1. SiBr adsorbed on Si-terminated Mo5Si3(110): rev-vdW-DF2 shortest interfacial Si–Mo bond, adsorbate Si to surface Mo 2.41 angstrom, shortest Si-Si bond length at the adsorbate/surface interface 2.64 angstrom, silicon–bromine bond length in the adsorbate 2.23 angstrom